Pd₄GeSb(001) surface in Pnma, orthorhombic; DFT (r2SCAN); work function: 4.66 eV
Ti₈GeSi₇ in P-1, triclinic; DFT (r2SCAN) (remark: 52% if the elements aren't told apart); share of the equilibrium shape on its main form of face: 26.8 %